Simulation summary

PBEsol gives an individual Rh adatom on top of the second pseudomorphic Rh layer on Ir(111) (remark: not checked against measurements; functionals disagree on its spin; the added element's arrangement is assumed) a hopping diffusion barrier in the easiest direction of 0.258 eV.
ωB97M-V//ωB97X-D3(BJ) predicts that the gas-phase oxidative addition Pt(CH3)2(CO) + NH3 → PtH(CH3)2(NH2)(CO) (remark: this method missed its lab check on activation energies) has an activation enthalpy at 298 K (from separated reactants, singlet path) of 95.6 kJ/mol.
B2GP-PLYP-D3(BJ)//ωB97X-D3(BJ) gives the gas-phase dissociative ionization e⁻ + TaEtCl3 → TaCl3 + C2H5⁺ + 2 e⁻ (remark: not checked against measurements; a ground state's spin is unsure) a thermochemical threshold energy at 0 K of 10.84 eV.
r2SCAN gives a Ga atom (bonded to 4 O; 3.34 Å from the defect) at an O vacancy holding two H (charge 0; as two H on metals; the missing O was bonded to 2 In and 1 Zn; nearest metals In at 2.0 Å, In at 2.4 Å, Zn at 3.2 Å, Ga at 3.3 Å and Ga at 3.6 Å) in InGaZnO4 in the amorphous state (remark: such values missed their lab check; a learned potential made the glass) a quadrupole coupling C_Q of ⁷¹Ga of 23.5 MHz and a field-gradient asymmetry η of 0.51.
rev-vdW-DF2 predicts that the reaction Mo((CH3)3CN)2(N(CH3)2)2* → Mo(CH3C(CH2)(CH3)N)((CH3)3CN)(N(CH3)2)2* + H* on Mo(110) precovered with 1.1 (CH3)3CN per nm² (1.75 nm² cell) (remark: this method missed its lab check on clean surfaces' barriers; an adsorbed state may be short-lived) has an activation barrier from the adsorbed reactant of 0.82 eV.
ωB97M-V//ωB97X-D3(BJ) gives the gas-phase dissociative electron attachment e⁻ + InMeF → InMe + F⁻ (remark: not checked against measurements) a thermochemical threshold energy at 0 K of 0.31 eV.
r2SCAN ΔSCF on HSE06+D3(BJ) geometries gives an O atom (bonded to 2 Hf at 1.94 to 1.99 Å with an angle of 110°; 0.0 Å from the defect's centre; 1.2 Å into the amorphous HfO2 from the interface) at an O dangling bond (backed by two Hf) (charge -1; 1.2 Å into the amorphous HfO2 from the interface) in a stack of a-HfO2/ML-MoS2 (remark: atoms' shifts narrowly missed their lab check; one small model of the interface) a core-level O 1s binding-energy shift (relative to the mean line inside the amorphous HfO2 without the defect) of -0.93 eV.
r2SCAN+rVV10//rev-vdW-DF2 gives the reaction CNH* → CN* + H* on Al/Ni-terminated NiAl(110) precovered with 6.4 CN per nm² (in-plane cell area 0.94 nm²) (remark: the same calculation in rev-vdW-DF2 missed its lab check on clean surfaces' barriers; the layer rearranges into a higher form than its reference, and a lower one may exist) an activation barrier from the adsorbed reactant of 1.59 eV, a reverse activation barrier from the separately adsorbed products of 1.30 eV and an energy of the transition state less that on the clean surface, both relative to the gas of 1.47 eV.
HSE06-D3//r2SCAN+rVV10 predicts that SiH4 on fluorinated β-Ga2O3(010) (2.9 terminal F and 8.7 bridging F per nm²) (molecular adsorption, coverage 0.73 nm⁻²) (remark: not checked against measurements; the surface is metastable, as it has a lower form) has an adsorption energy (negative if bound) of -0.62 eV.
rev-vdW-DF2 predicts that an ordered monolayer of the phosphonic acid C12H27O3P (R-PO(OH)2 → RPO3* + H2, R = dodecyl) on pristine (111) facet of Cu (Γ = 5.21 molecules nm⁻², 2/cell) (remark: this kind of calculation missed its lab check; includes a rearrangement of the surface; without spin, though the layer may be magnetic) has a monolayer thickness (from the uncoated surface's top atom to the molecules', not counting H) of 16.9 Å.
rev-vdW-DF2 predicts that solid Al2(dmap)2(Me)4 (P21/c molecular crystal, 4 f.u. per primitive unit cell, hypothetical packing using the In analogue as template, disorder reduced to one ordered configuration) has a density of 1.112 g/cm³ and a lattice constant along the unique axis of 7.653 Å.
r2SCAN+rVV10 predicts that the reaction In(CH3)3(g) → In(CH3)2* + CH3* (dissociative adsorption; In(CH3)2 goes to the P atom and CH3 to the In atom) at the two atoms of one dimer (bare In and bare P) on bare InP (001) slab with a mixed-dimer 2×4 reconstruction (A = 2.77 nm² per surface cell) has a In-P distance at the transition state (a bond that the reaction forms) of 2.66 Å, a C-In distance at the transition state (a bond that the reaction forms) of 2.51 Å, a In-C distance at the transition state (a bond that the reaction breaks) of 2.44 Å and a lower bound on the transition state's imaginary frequency of 416 cm-1.